Computed values

r²SCAN run on Ti4WIr3 (P4/mmm) finished: interband ε2 (3 eV) = 18, interband ε2 (5 eV) = 16
r²SCAN+rVV10 run on KSrInBr6 (P-31c, #163) finished: electrons per atom (filled shells, K 3p) = 6.0, band centre from the valence band top (filled shells, K 3p) = -11.67 eV, electrons per atom (filled shells, In 5s) = 0.9, band centre from the valence band top (filled shells, In 5s) = -5.30 eV, electrons per atom (filled shells, In 5p) = 1.5, electrons per atom (filled shells, Br 4p) = 5.6